{"formula": "Si(100)-(2×1), with one H on each dimer atom", "case": "etch step (*Si)2SiBr2 → the surface without it + SiBr2(g) (SiBr2 leaving; once the site has reacted with 1 HBr), 1.18 nm² cell", "xc": "r²SCAN+rVV10", "change in outward dipole moment per cell after the reaction step and removal of any gaseous product, relative to the surface before the step [e Å]": 0.07}
{"formula": "α-cristobalite SiO2(101) with 4.9 Cl per nm²", "case": "O atom (in O3; bonded to O, and to Si of the surface) of reacted O3 (turned into ClO3 (with Cl from the slab, on Si)), coverage 0.61 per nm²", "xc": "r²SCAN on r²SCAN+rVV10 geometries", "remark": "other products may be lower; less sure, as electrons probably drifted into a level that the hole pulls down", "Bader atomic charge q(O) in the core-hole final state, hole charge counted [e]": -0.54, "increase in the adsorbate's Bader electron population with the core hole (an overestimate of the charge transfer)": 0.42}
{"formula": "hydroxyl-terminated wurtzite ZnO(0001) with bridging OH at a surface density of 5.6 nm⁻²", "case": "C atom (bonded to O and Mo; one of 5 alike) of intact adsorbed Mo(CO)6, at a coverage of 0.92/nm²", "xc": "HSE06 ΔSCF on r²SCAN+rVV10 geometries", "remark": "not checked against measurements; the slab has an unscreened polarization field; a bond of the surface opens", "C 1s CLS relative to the C bonded to O and Mo in gas-phase molybdenum hexacarbonyl [eV]": -3.62}
{"formula": "third transition state in the aqueous cleavage of the Si-Ge bond of SiH(GeH3)(OH)-GeH3 (a cluster model of SiGe) by F⁻ with NH4⁺", "case": "3 further explicit waters, etchant at 1 mol/L, its parts already together, associative path; at this point: H transfer", "xc": "B3LYP-D4/C-PCM", "distance between the central Si and the leaving Ge [Å]": 4.133, "magnitude of the imaginary wavenumber [cm-1]": 1198}
{"formula": "Si2H6* → 2 SiH3* over Si-terminated CoSi2(111) bearing 6.3 CH2CHCH2 per nm²", "case": "1.12 nm² surface supercell", "xc": "RPBE//rev-vdW-DF2", "remark": "the surface itself rearranges; the search may have missed a lower arrangement of the layer; no saddle, and the path may rise further", "apparent activation energy along the proposed path, relative to the reactant in the gas phase [eV]": 3.12}
{"formula": "Pt interstitial in a-W2C", "case": "initially placed in the largest voids and relaxed, averaged over sites", "xc": "r2SCAN meta-GGA", "remark": "a learned potential made the glass", "Bader partial charge of platinum at the transition state of the lowest-activation-energy hop [e]": -0.87, "Bader volume of Pt at the saddle point of the lowest-barrier hop [Å^3]": 17.8, "atomic magnetic moment of Pt at the saddle of the minimum-barrier hop [Bohr magnetons]": 0, "nearest-neighbour distance of Pt at the saddle point of the lowest-barrier hop [Å]": 2.22}
{"formula": "antipolar orthorhombic (Pbca) Hf0.5Zr0.5O2 co-doped with 9.38 cat.% Ga and 9.38 cat.% P", "case": "relaxed lattice parameters and positions (zero stress), one Hf13Zr13Ga3P3O64 SQS, no configurational averaging", "xc": "r²SCAN+rVV10", "volume per cation [Å^3]": 33.11}
{"formula": "Al diffusion along the Σ7 (21-30)[0001] symmetric tilt grain boundary in hcp Ru", "xc": "DFT (PBEsol)", "remark": "the same calculation in r2SCAN missed its lab check", "segregation energy from the Ru lattice interior, most stable bulk site as reference (negative = stable segregation) [eV]": -0.85}
{"formula": "amorphous indium zinc oxide with an atomic In:Zn ratio of 2:1", "case": "hydroxyl's O at two interstitial H from a split H2 (charge 0)", "xc": "r²SCAN ΔSCF", "remark": "a learned potential made the glass", "ΔEB(O 1s) relative to the O average in the defect-free film (mean of 4 sites) [eV]": 1.62, "O 1s core-level binding energy shift relative to the O average in the defect-free film (minimum over 4 sites) [eV]": 1.17, "ΔBE(O 1s) relative to the O mean in the defect-free film (max of 4 sites) [eV]": 1.99, "1-sigma scatter of the oxygen 1s core-electron binding energy shift (ΔCEBE) across 4 sites [eV]": 0.34}
{"formula": "non-crystalline In–Ga–Zn oxide with [In]:[Ga]:[Zn] = 3:1:1", "case": "O atom (bonded to 3 In; 2.60 Å from the defect) at an O vacancy (charge +2; the missing O was bonded to 1 In and 2 Ga; nearest metals Ga at 2.1 Å, Ga at 2.2 Å, In at 2.8 Å, In at 3.4 Å and In at 3.5 Å)", "xc": "HSE06 on r²SCAN geometries", "remark": "such values missed their lab check; a learned potential made the glass", "¹⁷O quadrupolar coupling constant C_Q [MHz]": 5.19}
{"formula": "clean bixbyite In2O3(111) surface", "case": "Cl atom (in ClH2Si; bonded to Si) of reacted SiH2Cl2 (split into ClH2Si (on O) and Cl (on In)), at a coverage of 0.56/nm²", "xc": "r²SCAN+rVV10", "remark": "other products may be lower", "chlorine–silicon bond length [Å]": 2.13, "height h above the top non-H atom of the adsorbate-free slab [Å]": 1.5}
{"formula": "amorphous indium zinc oxide with an atomic In:Zn ratio of 1:5", "case": "Zn atom (bonded to 4 O; 3.82 Å from the defect) at an O vacancy (charge 0; the missing O was bonded to 4 Zn; nearest metals Zn at 1.7 Å, Zn at 1.8 Å, Zn at 1.9 Å, Zn at 2.1 Å and Zn at 3.2 Å)", "xc": "r2SCAN meta-GGA", "remark": "not checked against measurements; a learned potential made the glass; it may ionize in a larger cell; with the core hole its sign may differ", "initial-state Zn 1s core-level binding energy shift relative to the Zn average in the defect-free film [eV]": 0.08, "initial-state ΔBE(Zn 1s) vs. the same atom without the defect [eV]": 0.00}